Calculated properties

additional antimony atom in the amorphous AlN matrix, q = +2 e, Fermi level in mid-gap, arithmetic mean over the global-minimum sites of the cells | DD-PBE0 on r²SCAN geometries (remark: not checked against measurements; a learned potential made the glass; the glass settled further in some cells) | solution energy relative to a free Sb atom: 0.56 eV
lone Ag adatom on biaxially stretched single-layer WSe<sub>2</sub> (3% tensile strain) | r²SCAN+rVV10 | shortest distance to an Se atom at the most stable adsorption site: 2.87 angstrom | height above the topmost atom of the clean surface at the most stable adsorption site: 2.11 angstrom | Bader charge at the most stable site: 0.14 e | size of the adatom's Hirshfeld spin moment at its lowest-energy binding site: 0.52 μ_B
c-boron nitride, point defect Mn<sub>B</sub> | HSE06 | d<sub>NN</sub>(Mn–N) at q = -1: 1.84 angstrom | off-centre displacement of the Mn atom at charge -1: 0.00 angstrom
hydroxylated (-111) surface of monoclinic HfO<sub>2</sub> with 2.3 terminal OH/nm² and 2.3 bridging OH/nm², band of the S-O stretch of O bonded to S (one mode per cell) at the reacting site after the step OH* + MeSO3H → O3SMe* + H2O, cell area 1.3 nm² | r²SCAN+rVV10 (remark: such values missed their lab check in r2SCAN+rVV10; the product may have lower forms) | ω<sub>harm</sub>: 1252 cm-1 | harmonic freq. (deuterated, H → D): 1249 cm-1
Aurivillius-phase strontium bismuth tantalate (Cmc2<sub>1</sub>, #36), point defect N<sub>i</sub>, each chemical potential set to the energy per atom of the pure element | HSE06 (remark: a lower state may be missing; not checked against measurements) | formation energy for E<sub>F</sub> in the middle of the band gap: 2.46 eV | energetically most favorable charge state, Fermi level halfway between VBM and CBM: 3 e | defect formation energy at the valence band maximum (q = +3): -3.18 eV | defect formation energy at the valence band maximum (q = 0): 3.51 eV | defect formation energy at the valence band maximum (q = -1): 5.75 eV | defect formation energy at the valence band maximum (q = -3): 12.48 eV
step Rh(1,3-CHD)* + O* ⟶ Rh* + cyclo[CH(O)CHCH<sub>2</sub>CH<sub>2</sub>CHCH]* on the (100) surface of Rh, chd: 1,3-cyclohexadiene | r²SCAN+rVV10//rev-vdW-DF2 (remark: this method puts whole depositions too far uphill) | ΔE of reaction with adsorbates at infinite separation: 0.59 eV
α-cristobalite SiO<sub>2</sub>(101) surface with 4.9 single silanol groups/nm², reaction O-SiHCl2* + H2O2 → O-SiCl2(OH)* + H2O (oxidant's insertion; following O-H* + SiHCl3 → O-SiHCl2* + HCl; the grafted Si is bonded to one O of the surface), 1.63 nm² supercell | r²SCAN+rVV10 | theoretical electronic gap of the thin slab model with its surface states prior to the reaction step: 6.71 eV | theoretical thin-slab band gap including surface states after the reaction and removal of any gaseous product: 6.67 eV
Cl in-diffusion at Co/Si-terminated CoSi<sub>2</sub>(110), Cl coverage 1.2 × 10¹⁴ cm⁻², on-surface → subsurface (to 2.15 Å depth), lowest-energy site for each | r²SCAN+rVV10 + harmonic transition-state theory on rescaled rev-vdW-DF2 geometries and vibrations (remark: not checked against measurements; a lower route may have been missed; the saddle leads to a state with a displaced host atom) | log₁₀(k/s⁻¹) at 200 °C: -63.5 | log₁₀(k/s⁻¹) at 300 °C: -50.2 | log₁₀(k/s⁻¹) at 400 °C: -40.9
amorphous In-Ga-Zn-O (In:Ga:Zn = 10:1:1), In atom (neighbours O at 2.05, 2.09, 2.14, 2.18, 2.23 and 2.26 Å; nearest metal In at 3.06 Å; 2.78 Å from the defect) at interstitial H (charge +1; as a hydroxyl; nearest metals Zn at 2.5 Å, In at 2.7 Å, In at 2.8 Å, In at 2.8 Å and In at 3.4 Å) | r2SCAN (remark: not checked against measurements; a learned potential made the glass; without the cell's charged background, about 0.2 eV higher per unit of positive charge; with the core hole its sign may differ) | In 1s XPS binding energy shift (initial-state approximation) referenced to the mean of all In sites in the defect-free film: -0.51 eV | initial-state indium 1s core-electron binding energy minus that of the same atom without the defect: 0.36 eV
cubic yttria, nearest-neighbor V<sub>O</sub>–N<sub>O</sub> pair, charge 0, C1 symmetry, local vibrational mode: the only one, mainly a stretch of Y-N | r2SCAN (remark: its lab check passed, but had no case like this; may lie within the host's longitudinal optical band) | change in harmonic vibrational frequency on ¹⁵N labelling of the ¹⁴N atom of the defect: -13.5 cm-1
Ba-doped tetragonal (P42/nmc) HfO<sub>2</sub> with Ba on 6.25% of cation sites and compensating vacancies on 3.12% of O sites, lattice-matched to the polar phase's (111) plane under +2% biaxial strain, own minimum-energy orientation, cation disorder from a single Hf<sub>30</sub>Ba<sub>2</sub>O<sub>62</sub> SQS | r²SCAN+rVV10 (remark: the tetragonal cell is distorted, and is tetragonal only on average) | average transverse effective charge Z*<sub>T</sub> of Ba: 2.83 e | average transverse effective charge Z*<sub>T</sub> of Hf: 5.16 e | average transverse effective charge Z*<sub>T</sub> of O: -2.59 e
gaseous Ru(C4H6)(CO)3, name: (butadiene)tricarbonylruthenium | binary-encounter-Bethe (BEB) theory on G0W0 levels//ωB97X-D3(BJ) (remark: not checked against measurements) | total electron ionization (EI) cross-section maximum: 25.4 Å² | peak position of the electron-impact ionization cross section: 80 eV
the second transition state in the aqueous cleavage of the Si-O bond of Si(OSiH3)2(OH)-OH (a cluster model of SiO2) by OH⁻, 3 further explicit waters, etchant at 1 mol/L, associative path; at this point: Si-O breaks and H transfer | B3LYP-D4/C-PCM | interatomic distance r(Si-O) for the bond to the departing group: 2.428 angstrom | imaginary-mode frequency ν<sub>i</sub> (magnitude): 169 cm-1
amorphous In-Ga-Zn-O (In:Ga:Zn = 2:1:3), 11 non-hydroxyl O atoms (those within 4 Å of the defect) at interstitial H (charge -1; as a hydroxyl; nearest metals Zn at 2.4 Å, Ga at 2.4 Å, Zn at 2.4 Å, Zn at 2.7 Å and Ga at 3.1 Å) | r2SCAN (remark: not checked against measurements; a learned potential made the glass; it may ionize in a larger cell; metals trap two of the electrons, and in HSE06 such forms are almost never as stable as charge +1; without the cell's charged background, about 0.2 eV higher per unit of positive charge) | mean O 1s binding energy shift in the initial-state approximation, relative to the same atoms without the defect: 0.04 eV
interstitial H in amorphous In-W-Zn oxide (In:W:Zn = 3:1:2), charge +1, as a hydroxyl whose O is bonded to In at 2.12 Å, In at 2.21 Å, In at 2.33 Å, with the next O 1.69 Å from H | r2SCAN (remark: a learned potential made the glass; this method's wavenumbers just missed their lab check) | harmonic ν(O-H): 3057 cm-1 | O–H bond length: 0.998 angstrom | QTAIM charge of H: 0.62 e
Si–O cleavage reaction SiF<sub>3</sub>–OZr(OH)<sub>3</sub> + F⁻ in water (zirconium silicate cluster model), associative pathway, 3 additional explicit waters, etchant concentration 1 mol/L | r²SCAN-D4/SMD//B3LYP-D4 (remark: this method missed its lab check; the metal has fewer neighbors than in many solids, so may react far more easily than its film; the metal may hold too few waters; forms with a further bridge, which can be much lower, were left out) | ΔG‡(25 °C, largest rise from reactants or any earlier minimum): 39.3 kJ/mol | log10 of the Eyring rate constant per bond (s⁻¹) at 25 °C and 1 M etchant: 5.9
step cyclo[C(CH<sub>3</sub>)(SiI)CHCHCHCH]* → (C5H4CH3)* + SiI* on Si-terminated HfSi(210) (axes b < c < a) | r²SCAN+rVV10//rev-vdW-DF2 (remark: not checked against measurements) | ΔE of reaction with adsorbates at infinite separation: -0.33 eV
(Mg, Ti) co-doped layered hexagonal AlN with 16.7% Mg and 16.7% Ti on the cation sites, layers held flat, -1% biaxial strain relative to the wurtzite phase's (0001) plane, one Al<sub>32</sub>Mg<sub>8</sub>Ti<sub>8</sub>N<sub>48</sub> SQS cell | r2SCAN (remark: not checked against measurements) | energy above the wurtzite film: 335.0 meV per formula unit
amorphous Ga-Zn oxide (Ga:Zn = 2:1), O atom (bonded to 2 Ga and 1 Zn; 3.30 Å from the defect) at interstitial H (charge -1; as a hydroxyl; nearest metals Ga at 2.4 Å, Zn at 2.7 Å, Ga at 2.8 Å, Ga at 3.0 Å and Ga at 3.0 Å) | r2SCAN (remark: such values missed their lab check; a learned potential made the glass; metals trap two of the electrons) | ¹⁷O QCC (C_Q): 4.85 MHz | asymmetry parameter of the nuclear quadrupole interaction: 0.20
a-HfO<sub>2</sub> on monolayer WSe<sub>2</sub>, O atom (bonded to 3 Hf at 1.97 to 2.20 Å; 5.0 Å from the defect's centre; 3.3 Å into the amorphous HfO2 from the interface) at a Se vacancy with added 2 F (charge -2; 1.2 Å into the monolayer WSe2 from the interface) in a stack | PBEsol ΔSCF on HSE06+D3(BJ) geometries (remark: atoms' shifts narrowly missed their lab check; one small model of the interface) | ΔBE(O 1s) vs. the interior mean of defect-free amorphous HfO<sub>2</sub>: -0.21 eV | O 1s core-level shift in the initial-state approximation, relative to the average for atoms inside the amorphous HfO<sub>2</sub> in the absence of the defect: -0.29 eV | O 1s final-state shift, referenced to the mean peak position in the interior of the pristine amorphous HfO<sub>2</sub>: 0.08 eV
product complex formed when Al(N(CH<sub>3</sub>)<sub>2</sub>)3 is protonolyzed by CH<sub>3</sub>SH in the gas phase to Al(N(CH<sub>3</sub>)<sub>2</sub>)2(CH<sub>3</sub>S) and HN(CH<sub>3</sub>)<sub>2</sub>, 2S+1 = 1 | PW6B95-D3(BJ)//ωB97X-D3(BJ) (remark: not checked against measurements) | H<sub>rel</sub> (298 K, separated reactants as zero): -132.0 kJ/mol
hydroxylated (0001) surface of α-Al<sub>2</sub>O<sub>3</sub> at a bridging OH coverage of 15.3 nm⁻², loss peak (mostly the O-H stretch of hydrogen-bonded OH bonded to two Al) in the infrared difference spectrum (after less before, reacting groups only, field normal to the surface, 20 cm-1 line width) of the step O-SiMe3* + AlMe3 → O-AlMe2* + SiMe4 (earlier: SiMe3(NMe2) binds at O-H and loses NMe2 as HNMe2), cell area 1.4 nm² | r²SCAN+rVV10 (remark: not checked against measurements; the product may have lower forms) | loss of infrared intensity per cell, expressed as that of a single line of equal height: 130 km/mol
amorphous In-Ga oxide (In:Ga = 1:1), Ga atom (bonded to 5 O; 3.00 Å from the defect) at an O vacancy with one H 2.6 Å away (charge -1; as H on metal; the missing O was bonded to 2 In and 1 Ga; the metals nearest to the vacant site are Ga at 1.6 Å, In at 1.9 Å, In at 2.0 Å, Ga at 3.6 Å and In at 3.7 Å) | r2SCAN (remark: not checked against measurements; a learned potential made the glass; metals trap two of the electrons, and in HSE06 such forms are almost never as stable as charge +1; without the cell's charged background, about 0.2 eV higher per unit of positive charge; with the core hole its sign may differ) | Ga 1s XPS binding energy shift (initial-state approximation) referenced to the mean of all Ga sites in the defect-free film: -0.37 eV | initial-state gallium 1s core-electron binding energy minus that of the same atom without the defect: -0.07 eV
5.6 HCl/nm² adsorbed on hydroxylated monoclinic ZrO<sub>2</sub>(001) with an initial bridging-OH coverage of 7.5 nm⁻², 1.07 nm² surface cell | r²SCAN+rVV10 (remark: a rebuilt layer, which a real surface needn't reach) | q_H from Bader charge analysis, averaged over added H with 1 O in the first coordination shell: 0.63 e | r(H-O), average bond length for added H atoms bonded to 1 O: 0.996 angstrom
aqueous cleavage of the Si-P bond of SiH2(OH)-PH2 (a cluster model of phosphorus-doped silicon) by F⁻ with NH4⁺, 3 more waters included explicitly, 1 mol dm⁻³ etchant with its components already associated, proceeds associatively | ωB97M-V/C-PCM//B3LYP-D4 (remark: this method missed its lab check; the change with temperature is unreliable) | log10 of the per-bond transition state theory rate in s⁻¹ at 80 °C with 1 M preformed etchant complex: 5.6
amorphous In-Ga oxide (In:Ga = 1:5), O atom (bonded to 1 In and 2 Ga at 1.85 to 2.14 Å), defect-free, quenched sample 4 | LAK on r²SCAN geometries (remark: such values missed their lab check; a learned potential made the glass; the sign means little, as η is near 1) | ¹⁷O QCC (C_Q): -3.97 MHz
beta-gallium(III) oxide (C2/m, #12), nearest-neighbor Mg<sub>Ga</sub>–Be<sub>Ga</sub> pair, charge -1, spin 1/2, on the Ga site with 4 O at a mean 1.84 Å and the Ga site with 6 O at a mean 2.00 Å, about C1 symmetry, nucleus: O with 1 Be at 1.66 Å and 2 Ga at 1.93 Å, 2.63 Å from the atom with the most spin | r²SCAN on HSE06 geometries (remark: in a test radical the isotropic part was over 25% off the all-electron value) | isotropic hyperfine interaction with the oxygen-17 nucleus: -8.29 MHz | axial component of the ¹⁷O hyperfine tensor, (A∥ − A<sub>iso</sub>)/2: -11.1 MHz
rutile titanium dioxide (P4<sub>2</sub>/mnm, #136), point defect Os<sub>Ti</sub>, spin-polarized, total moment 2 μB at charge state 0 and 1 μB at charge state -1 | HISS (remark: depends on the cell's size; such barriers missed their lab check, and real ones can be far lower) | Marcus-theory energy barrier to electron capture, initial charge 0: 0.00 eV
a-InGaZnO<sub>4</sub> (6.9 OH/nm²), C atom (in C6H19N3OTa; bonded to 3 H and N; one of 6 alike) of the adsorbed product of the step O-Ta(NMe2)4* + H2O → O-Ta(NMe2)3(OH)* + HNMe2 (earlier: Ta(NMe2)5 binds at O-H and loses NMe2 as HNMe2), surface coverage 0.86 nm⁻² | HSE06 ΔSCF on r²SCAN+rVV10 geometries (remark: not checked against measurements; one small patch, and a learned potential made the glass; the surface is metastable, as it has a lower form; the product may have lower forms) | C 1s core-level shift vs. C bonded to 3 H and N in gas-phase Ta(NMe2)5: -0.43 eV
ZrCl<sub>4</sub> adsorbed on the bare (0001) facet of Re, adsorbed as the whole molecule, 0.95 per square nanometre | r²SCAN+rVV10 | net Bader charge of the adsorbate: -0.67 e | work function change upon adsorption: -0.50 eV
bond scission of adsorbed CH<sub>3</sub>CH<sub>2</sub>CH<sub>3</sub> that gives CH<sub>3</sub>CH<sub>2</sub>CH<sub>2</sub>* and H* on iridium (100) | harmonic transition-state theory on rev-vdW-DF2 (remark: this method missed its lab check on barriers) | 200 °C forward rate constant, log10(k/s⁻¹): 9.3 | 300 °C forward rate constant, log10(k/s⁻¹): 9.8 | 400 °C forward rate constant, log10(k/s⁻¹): 10.1 | 300 °C reverse rate constant per site at unit coverages, log10(k/s⁻¹): 6.5 | log10 of the reaction probability per gas-surface collision at 300 °C: -1.6
gaseous SnMe3(SiMe3), name: trimethyl(trimethylsilyl)tin | binary-encounter-Bethe (BEB) theory on G0W0 levels//ωB97X-D3(BJ) (remark: not checked against measurements) | peak position of the electron-impact ionization cross section: 66 eV